Calculated properties

N dangling bond (backed by two Si) with added H near the interface of Si$_{3}$N$_{4}$ on the polar faces of GaN, 1.8 Å into amorphous Si$_{3}$N$_{4}$ from interface 2 (N face, (000$\bar{1}$), of GaN); HISS (remark: one site in one model; shallow levels aren't counted; a lower structure may be missing; a form with H as a separate proton is probably lower); stable charge across the gap of GaN: 0.00 e